r2SCAN meta-GGA run on bismuth niobium oxide BiNbO5 (P2_1/c) finished: E_form = -1.81 eV/atom
r2SCAN meta-GGA run on palladium mercury lead telluride Pd2Hg2PbTe (Cmcm) finished: E_form = -0.20 eV/atom
r2SCAN meta-GGA run on hcp Rh (P63/mmc) finished: E_form = 0.05 eV/atom
r2SCAN+U+rVV10 run on copper dioxide (Pnnm) finished: E_form = -0.39 eV/atom
DFT (PBEsol) run on yttrium platinum germanide Y16Pt7Ge8 (Pm) finished: E_form = -1.05 eV/atom
r2SCAN meta-GGA run on aluminum tin telluride Al4SnTe4 (I-4) finished: E_form = -0.42 eV/atom
r2SCAN meta-GGA run on C2Hf8N8Sr (P2/m) finished: E_form = -1.72 eV/atom
HSE06 hybrid DFT run on scandium gallium oxide Sc3GaO6 (Ia-3) finished: E_form = -3.25 eV/atom
r2SCAN meta-GGA run on Ni6IrIn intermetallic (Fm-3m) finished: E_form = -0.01 eV/atom
DFT (PBEsol) run on calcium yttrium oxide CaY2O4 (Cmcm) finished: E_form = -3.41 eV/atom
r2SCAN meta-GGA run on SSc2Si2SrY2 (P4/mmm) finished: E_form = -1.11 eV/atom
r2SCANh run on strontium indium nitride Sr3InN3 (P6_3/m) finished: E_form = -0.57 eV/atom
r2SCAN meta-GGA run on tantalum(III) nitride (C2/m) finished: E_form = -1.22 eV/atom [expt.: TaN (hexagonal): formation enthalpy = -251 kJ/mol (298 K)]
r2SCAN meta-GGA run on aluminum fluoride Al8F25 (P-42m) finished: E_form = -3.75 eV/atom
r2SCAN meta-GGA run on nickel cobalt oxide NiCoO2 (R-3m) finished: E_form = -1.12 eV/atom
r2SCAN+rVV10 run on ordered Cd0.5Zn0.5Se0.5S0.5 (I2_12_12_1) finished: E_form = -0.82 eV/atom